DFT results

| compound | symmetry | case | functional | result |
|---|---|---|---|---|
| C$_{13}$H$_{22}$B$_2$N$_2$Zn | P$\bar{1}$ | - | r2SCAN+rVV10 | shear modulus 4.2 GPa; Young's modulus 11.1 GPa; transverse contraction ratio 0.34; density 1.40 g cm⁻³; inverse volume compressibility 10.6 GPa; universal elastic anisotropy (A$_U$) 3.8 |
| Ca$_2$V$_3$O$_8$ | C2/m | - | r2SCAN+U | electron effective mass for density of states calculations 1.5 mₑ; effective DOS N$_c$ (T = 300 K) 4.8e+19 cm⁻³; energy separation to the next conduction band of the same spin 0.48 eV; opposite-spin CB edge relative to the overall CB minimum 0.67 eV; m$_h$ 4.3 mₑ; valence band DOS mass 5.0 mₑ |
| RbFeSeS | Immm | - | r2SCAN+rVV10 | d$_{NN}$(Fe–S) 2.21 Å; d$_{NN}$(Fe–Se) 2.37 Å; d$_{NN}$(Rb–Se) 3.38 Å |
| Ti$_2$TaGe | P4/mmm | - | r2SCAN meta-GGA | small-sphere absorption in water over the 400–700 nm range 12 μm²/μm³; small-sphere absorption in water over the 700–1350 nm range 4.7 μm²/μm³ |
| Fr2NaInSb2 | Ibam | - | r2SCAN+rVV10 | mean atomic volume 39.6 Å³ per atom |
| Na$_2$SnTeO$_6$ | P$\bar{3}$1c | - | HSE06 hybrid DFT | calculated lowest direct bandgap 4.36 eV; calculated E$_{gap}$ with SO coupling 4.28 eV; calculated direct band gap with SOC 4.36 eV |
| Ba$_2$PdP$_2$ | C2/m | - | r2SCAN+rVV10 | 450 nm reflectance 33 %; 550 nm reflectance 29 %; 633 nm reflectance 34 %; 650 nm reflectance 34 % |
| Lu$_3$Au$_3$Sb$_4$ | I$\bar{4}$3d | - | r2SCAN meta-GGA | Sb 5s orbital occupancy per atom 1.6; antimony 5s band centre (filled states only, valence band top at zero) -9.31 eV; Sb 5p orbital occupancy per atom 3.7; antimony 5p band centre (filled states only, valence band top at zero) -2.89 eV |
| CsAgPaSe$_4$ | P2$_1$/m | - | r2SCAN+rVV10 | occupied Pa 5f band center relative to the Fermi level -1.86 eV; Se 4p orbital occupancy per atom 4.4; occupied Se 4p band center relative to the Fermi level -2.96 eV |
| ScAlSi | Pnma | - | r2SCAN meta-GGA | Sc 3d orbital occupancy per atom 2.1; occupied Sc 3d band center relative to the Fermi level -2.13 eV; Al 3p orbital occupancy per atom 2.2; occupied Al 3p band center relative to the Fermi level -4.68 eV; Si 3p orbital occupancy per atom 3.1; occupied Si 3p band center relative to the Fermi level -3.93 eV |
| Na$_2$Cr$_2$O$_7$ | P$\bar{1}$ | - | r2SCAN meta-GGA | electron effective mass along a direction 20° from [1$\bar{1}$0] 13 mₑ; electron effective mass along a direction 16° from [110] 39 mₑ; m$_e$* at 12° from c 42 mₑ |
| CeNiAl$_4$ | Cmcm | - | r2SCAN meta-GGA | largest on-site spin moment (sphere-integrated) 0.79 Bohr magnetons |
| ZrIr$_2$Zn | P4/mmm | - | r2SCAN meta-GGA | Zr 4d PDOS at E$_F$ (states/eV/Zr atom) 0.16; Ir 5d PDOS at E$_F$ (states/eV/Ir atom) 0.58; Zn 3d PDOS at E$_F$ (states/eV/Zn atom) 0.005 |
| ZrCu2Ge2 | I4/mmm | - | r2SCAN meta-GGA | size of the Cu NMR quadrupolar coupling C$_Q$ 2.14 MHz; frequency of the uppermost Cu NQR line 1.07 MHz; Ge-site V$_{zz}$ 5.89 ×10²¹ V/m²; electric field gradient asymmetry η at the germanium nucleus 0.00; size of the Ge NMR quadrupolar coupling C$_Q$ 27.9 MHz; frequency of the uppermost Ge NQR line 4.65 MHz |
| Ni$_2$TiAl | Fm$\bar{3}$m | - | r2SCAN meta-GGA | small-sphere absorption in water over the 400–700 nm range 10 μm²/μm³; small-sphere absorption in water over the 700–1350 nm range 7.9 μm²/μm³ |
| TiTa$_5$ | P2$_1$/m | - | r2SCAN meta-GGA | imaginary part of the interband dielectric function at 0.5 eV 137; imaginary part of the interband dielectric function at 0.75 eV 38; imaginary part of the interband dielectric function at 1 eV 19; imaginary part of the interband dielectric function at 1.25 eV 13; imaginary part of the interband dielectric function at 1.5 eV 9.5; imaginary part of the interband dielectric function at 2 eV 6.4 |
| GaZrMoO6 | P42nm | - | r2SCAN+U | size of the Zr NMR quadrupolar coupling C$_Q$ 37.2 MHz; frequency of the uppermost Zr NQR line 10.6 MHz; Mo-site V$_{zz}$ 6.67 ×10²¹ V/m²; electric field gradient asymmetry η at the molybdenum nucleus 0.81; size of the Mo NMR quadrupolar coupling C$_Q$ 3.55 MHz; frequency of the uppermost Mo NQR line 0.968 MHz |
| LaNiIn | Pnma | - | r2SCAN meta-GGA | average imaginary part of the interband relative permittivity (800–2500 nm) 39 |
| TiTaNb4 | C2/m | - | r2SCAN meta-GGA | g(E$_F$) 1.57 per eV per atom |
| Ca3AuAl3Sn2 | P-62m | 119Sn Mössbauer spectrum | r2SCAN meta-GGA | δ(Sn) relative to CaSnO$_3$ or SnO$_2$ 1.88 mm/s; Sn quadrupole splitting 1.84 mm/s; Sn-site V$_{zz}$ -22.2 ×10²¹ V/m²; electric field gradient asymmetry η at the tin nucleus 0.00 |
| K$_3$SrPu$_2$O$_9$ | Cm | - | r2SCAN meta-GGA | total spin moment (SOC included) 0.90 μB per formula unit |
| Ta$_6$InSb | Pm$\bar{3}$ | - | r2SCAN meta-GGA | shear modulus 42.5 GPa; Young's modulus 119 GPa; transverse contraction ratio 0.40; density 14.9 g cm⁻³; inverse volume compressibility 190 GPa; universal elastic anisotropy (A$_U$) 2.3 |
| Rb$_2$Zr(PO$_4$)$_2$ | P$\bar{3}$ | - | r2SCAN meta-GGA | Rb-site V$_{zz}$ -2.69 ×10²¹ V/m²; electric field gradient asymmetry η at the rubidium nucleus 0.00; size of the Rb NMR quadrupolar coupling C$_Q$ 8.68 MHz; frequency of the uppermost Rb NQR line 4.34 MHz; Zr-site V$_{zz}$ 1.32 ×10²¹ V/m²; electric field gradient asymmetry η at the zirconium nucleus 0.00 |
| CdSb$_2$Se$_4$ | C2/m | - | r2SCAN+rVV10 | E$_f$ -0.39 eV per atom |